Calculated properties

compound; space group; method; result
monoclinic PtNiAs₄; P2₁/c, #14; r²SCAN; "mean Pt–neighbor distance (6 nearest neighbors) 2.498 angstrom; mean Ni–neighbor distance (6 nearest neighbors) 2.410 angstrom"
monoclinic PtBaO₃; C2/m, #12; r²SCAN; mean Pt–neighbor distance (6 nearest neighbors) 2.035 angstrom
monoclinic PtSnZr₂Se₄Te₄; Cm, #8; r2SCAN+D3(BJ); "mean Pt–neighbor distance (6 nearest neighbors) 2.671 angstrom; mean Sn–neighbor distance (6 nearest neighbors) 2.850 angstrom"
monoclinic PtSn₃S₄Se₂Te₂; Cm, #8; r2SCAN+D3(BJ); "mean Pt–neighbor distance (6 nearest neighbors) 2.537 angstrom; mean Sn–neighbor distance (6 nearest neighbors) 2.687 angstrom"
monoclinic AuPtSr₈; C2/m, #12; r²SCAN; "mean Pt–neighbor distance (6 nearest neighbors) 2.992 angstrom; mean Au–neighbor distance (6 nearest neighbors) 3.088 angstrom"
ZrPt2S4Se2; Cm; r2SCAN+rVV10; mean Pt–neighbor distance (6 nearest neighbors) 2.453 angstrom
monoclinic PtPd₂TeS₅; Cm, #8; r2SCAN+D3(BJ); "mean Pt–neighbor distance (6 nearest neighbors) 2.393 angstrom; mean Pd–neighbor distance (6 nearest neighbors) 2.496 angstrom"